DFT results

With rev-vdW-DF2, we obtain for substitutional Zr on the Y site in ordered YSc0.5Al0.5N2 [C2/m, no. 12] (site fraction 1/8) (remark: doubtful: it includes the strain energy of another functional's geometry) a ΔE_sub of -0.61 eV. With DFT-r2SCAN, we obtain for Te substituting for As in Rb2SnAs2 [Ibam] (1 in 12) a ΔE_sub of -0.17 eV. Calculations on substitutional O on the N site (site 1 of 4) in Hf4ZrCN4 [I4mm, no. 107] (site fraction 1/20) with r²SCAN+D3(BJ)-ATM (remark: doubtful: it includes the strain energy of another functional's geometry) yield a ΔE_sub of -1.24 eV. Calculations on substitutional Sb on the Ge site in α-cristobalite GeO2 (site fraction 1/8) with DFT-r2SCAN (remark: doubtful) yield a ΔE_sub of 2.51 eV. With DFT-HSE06, we obtain for substitutional Al on the Zn site (site 5 of 6) in MgZn6Te7 [R3m, no. 160] (site fraction 1/18) (remark: doubtful: it includes the strain energy of another functional's geometry) a ΔE_sub of 1.62 eV. Calculations on substitutional H on the O site (site 3 of 3) in MgSeO4 [Pnma, no. 62] (site fraction 1/32) with DFT (LDA) (remark: doubtful: it includes the strain energy of another functional's geometry) yield a ΔE_sub of 3.00 eV. With DFT-PBEsol, we obtain for substitutional Fe on the Ge site in phenacite-type Ge3N4 (site fraction 1/18) a ΔE_sub of 2.30 eV. Calculations on substitutional Hf on the Ti site in Pb2TiNbO6 [P4/mmm, no. 123] (site fraction 1/4) with DFT-PBEsol yield a ΔE_sub of -0.44 eV. Calculations on substitutional Ge on the Ga site in AgGaP2Se6 [P-31c, no. 163] (site fraction 1/4) with r²SCAN+D3(BJ) yield a ΔE_sub of 1.23 eV. Calculations on substitutional Ge on the Ga site in NiGaF6 [R-3, no. 148] (site fraction 1/4) with vdW-DF2 (remark: doubtful: it includes the strain energy of another functional's geometry) yield a ΔE_sub of -0.80 eV. With SOGGA, we obtain for substitutional Pt on the Au site in AuCu4Sn3 [Pmm2, no. 25] (site fraction 1/4) (remark: doubtful: it includes the strain energy of another functional's geometry) a ΔE_sub of 0.25 eV. Calculations on substitutional O on the C site (next to 3 Hf and 3 W) in Hf2Nb2WC5 [R3m, no. 160] (site fraction 1/20) with r²SCAN+D3(BJ)-ATM yield a ΔE_sub of -3.09 eV. With r²SCAN+rVV10, we obtain for substitutional Cu on the Ni site in Mg2Ni3As [R-3m, no. 166] (site fraction 1/12) a ΔE_sub of 0.46 eV. Calculations on substitutional Pb on the In site in PdNiIn4 [Fmmm, no. 69] (site fraction 1/16) with DFT-HSE06 yield a ΔE_sub of 0.48 eV. Calculations on Na substituting for Sr in Sr6TaO8 [Fm-3m] (1 in 12) with r²SCAN+SOC (remark: doubtful: it includes the strain energy of another functional's geometry) yield a ΔE_sub of 0.07 eV. Calculations on Se substituting for Si (site 2 of 2) in 4H-SiC [P63mc] (1 in 16) with DFT (LDA) (remark: doubtful: it includes the strain energy of another functional's geometry) yield a ΔE_sub of 6.47 eV.